Computed values

Within HSE06, Mg3ZnSTe3 in Pmm2 (remark: doubtful: it includes the strain energy of another functional's geometry) is found to have a formation energy referenced to the Pmm2 phases of Mg4STe3 and Zn4STe3 of -14.42 meV/atom.